Calculated properties

We ran r2SCAN+rVV10 on a slab model of the orthorhombic Pca21 Hf0.5Zr0.5O2 (011) surface (free-standing, 8 cation layers) (polar along c, alternating Hf/Zr cation planes, 37 Å² surface cell with 1 O per face exchanged for 2 F each, faces named after the polarization direction as cut) (remark: not checked against measurements; the film left that phase as it relaxed, and what it became depends on the search) and found that its excess energy normalised to surface area, averaged over both sides, taking the crystal and free HF and H2O at 0 K as zero is 0.687 J/m^2, its ΔE vs. bulk m-phase (P21/c) and free HF and H2O at 0 K is 239.6 meV per cation and its E_vac at the face with positive polarisation charge referenced to E_vac at the face with negative polarisation charge is -0.05 eV.